At the r2SCAN level, a vacant nitrogen site (Va_N) in sinoite (Si₂N₂O) (spin state with total moment 0 μB for defect charge -1 and 1 μB for defect charge -2) (remark: such barriers missed their lab check, and real ones can be far lower) shows a classical electron-capture energy barrier from the crossing of the configuration-coordinate curves, initial charge -1 of 0.12 eV and a Marcus electron-capture barrier, q = -1 of 0.12 eV.
According to r2SCAN, molecular N₂ at an interstitial site in a-In₂O₃ (void-adjacent site where it sits as molecular N₂ in charge state 0, neither N bonded to a metal, E_F at the CBM, relative to N₂ gas) (remark: a learned potential made the glass; not checked against measurements; without dispersion; one site in one model) has a defect formation energy, q = 0 of 1.30 eV.
At the HISS level, an O vacancy near the interface of HfO₂ on SiO₂ on Si(001) (0.2 Å into the Si from interface 4, the lower (001) face of Si against SiO2, at a site bonded to 2 Si) (remark: one site in one model; the same calculation in HSE06 missed its lab check) shows a disproportionation energy U_eff for 2 D^q → D^(q+1) + D^(q−1), q = -1 of -1.29 eV.
At the RPBE//rev-vdW-DF2 level, Al(N(CH₃)₂)(CH₃)₂ adsorbed on Al-terminated Al₃Ti(110) (remark: the same calculation in rev-vdW-DF2 missed its lab check; some starts fell apart, so it may be short-lived) shows a ΔE_ads (negative for stable adsorption) of -0.46 eV and a ΔE_form (ref. Al(s), CH₄(g), NH₃(g), H₂(g)) of 2.94 eV.
At the PBEsol ΔSCF on HSE06 geometries level, a Hf atom (bonded to 6 O at 2.03 to 2.21 Å; 5.7 Å into the amorphous HfO2 from the interface) in a stack of amorphous La₂O₃/amorphous HfO₂ heterostructure (remark: atoms' shifts narrowly missed their lab check; one small model of the interface; the frozen core made Hf's shifts 21% too large in test molecules) shows a Hf 4f CLS vs. mean BE inside a-HfO₂ of 0.02 eV, an initial-state Hf 4f core-level shift with respect to the average line position inside the a-HfO₂ of 0.01 eV and a screening contribution to the Hf 4f binding energy shift relative to the average in the amorphous HfO₂ interior of 0.01 eV.
At the r2SCAN level, P segregated to the coincidence interface between Mo(001) and TiN(001) (one solute atom per 0.79 nm², with TiN strained -0.7% and -0.7% to fit a 8:9 surface-cell match at 45° rotation) (remark: this method missed its lab check; an idealized interface, with no sites tried inside the TiN) shows a free-surface minus interface segregation energy per solute atom (Rice-Wang, negative = embrittling), with the solute on the Mo fracture surface of -0.95 eV and a ΔW_sep (solute on the Mo fracture surface) of -0.19 J/m².
According to RPBE//rev-vdW-DF2, the reaction Ti(N(CH3)2)2(Cp)* → Ti(N(CH3)2)2* + (Cp)* on Si-terminated C54-TiSi2(111) (remark: the barrier may be too low, as DFT didn't follow the whole path; DFT didn't follow the whole path) has an energy barrier for the surface reaction from the adsorbed initial state of 1.11 eV.
According to ωB97M-V/SMD//B3LYP-D4, the third transition state in the aqueous cleavage of the Si-C bond of SiF3-CH3 (a cluster model of a low-k organosilicate) by HF2⁻ (4 further explicit waters, etchant at 1 mol/L, associative path; at this point: Si-C breaks and 3 H transfers) has a Wiberg bond order between the central Si and the leaving C of 0.39, an IAO charge on the central Si atom of 1.97 e and a q_IAO(leaving C) of -0.94 e.